DFT results

benzotriazole adsorbed on bare cubic TaN(100), distorted (coverage 0.65 per nm², intact) was studied in vdW-DF2 (remark: the thin slab distorts; the surface is metastable, as it has a lower form), where its shortest N(adsorbate)-Ta(surface) bond length equals 2.13 angstrom.